Simulation summary

compound & space group & method & incompressibility [GPa] & lab value \\
\hline
triclinic C$_{14}$H$_{24}$Br$_3$CoN$_4$ & P$\bar{1}$, no. 2 & r2SCAN+rVV10 & 16 & - \\
tetragonal V$_3$P (vanadium phosphide) & P4$_2$/n, no. 86 & DFT-r2SCAN & 214 & - \\
orthorhombic ZrSn$_2$Se$_4$ (zirconium tin selenide) & Pbam, no. 55 & r2SCAN+rVV10 & 21 & - \\
C10H15N3O8 & P1 & r2SCAN+rVV10 & 25 & - \\
Rh8Ir & I4/mmm & DFT-r2SCAN & 294 & - \\
orthorhombic NiS$_2$ (nickel sulfide) & Pnnm, no. 58 & DFT-r2SCAN & 94 & NiS2 (vaesite, Pa-3): bulk modulus 109 GPa (linear P-V fit to 4 GPa, static compression) \\
tetragonal LaCoRhGe$_2$ (lanthanum cobalt rhodium germanide) & I$\bar{4}$m2, no. 119 & DFT-r2SCAN & 112 & - \\
rhombohedral Sc$_4$Ir$_2$Al intermetallic & R$\bar{3}$m, no. 166 & DFT-r2SCAN & 119 & - \\
tetragonal ThCl$_4$ (thorium chloride) & I4$_1$/a, no. 88 & r2SCAN+rVV10 & 31 & - \\
orthorhombic TaRhGe (tantalum rhodium germanide) & Pnma, no. 62 & DFT-r2SCAN & 236 & - \\
tetragonal Ca$_2$ScPt$_4$Si$_3$ (calcium scandium platinum silicide) & P$\bar{4}$m2, no. 115 & DFT-r2SCAN & 126 & - \\
orthorhombic ZnScInO$_4$ (zinc scandium indium oxide) & Imma, no. 74 & DFT-r2SCAN & 160 & - \\
monoclinic Ca$_2$ScMoO$_6$ (calcium scandium molybdenum oxide) & C2/m, no. 12 & r2SCAN+U & 166 & - \\
BaPdPtAu3 & P-6m2 & DFT-r2SCAN & 113 & - \\
MgFeRu4Ga2 & P4/mmm & DFT-r2SCAN & 203 & - \\
trigonal InSb$_2$Se$_3$ & P$\bar{3}$m1, no. 164 & r2SCAN+rVV10 & 32 & - \\